According to r²SCAN + SOC, hexagonal Zn₃Fe₂Zr₃ (space group #189) has a MCA constant of -0.82 MJ/m³ and a magnetic anisotropy energy (MAE) of -0.35 meV per magnetic atom.